{"compound": "V_Si defect in the near-interface region of SiO2-on-Si0.75Ge0.25(110) with Si0.75Ge0.25 pseudomorphically strained to Si", "system": "z = 2.6 Å into Si0.75Ge0.25, with z = 0 at interface 2, site surrounded by 2 Ge and 2 Si nearest neighbours", "method": "HSE06", "remark": "one site in one model; includes a wider rearrangement of the stack; this method missed its lab check", "transition level above valence band of Si0.75Ge0.25 (0/-1) [eV]": 0.53, "transition level below conduction band of Si0.75Ge0.25 (0/-1) [eV]": 0.37, "transition level above valence band of amorphous SiO2 (0/-1) [eV]": 4.39, "transition level below conduction band of amorphous SiO2 (0/-1) [eV]": 3.08}
{"compound": "In on Si's site near the interface of pseudomorphic Si0.75Ge0.25 on Si(001)", "system": "Si side of interface 1, d = 3.4 Å", "method": "HSE06", "remark": "one site in one model; one charge is only metastable; this method missed its lab check", "transition level above valence band of Si0.75Ge0.25 (0/-1) [eV]": -0.12}
{"compound": "Si vacancy near the interface in a HfO2/SiO2/Si0.75Ge0.25(001) stack, Si0.75Ge0.25 strained to Si", "system": "interface 4 (SiO2 at the lower (001) face of Si0.75Ge0.25), 4.5 Å into Si0.75Ge0.25, bonded to 1 Ge + 3 Si", "method": "r2SCAN", "remark": "one site in one model; includes a wider rearrangement of the stack; not converged with the cell's size; the same calculation in HSE06 missed its lab check", "transition level above valence band of Si0.75Ge0.25 (0/-1) [eV]": 0.12, "transition level above valence band of Si0.75Ge0.25 (-1/-2) [eV]": 0.53}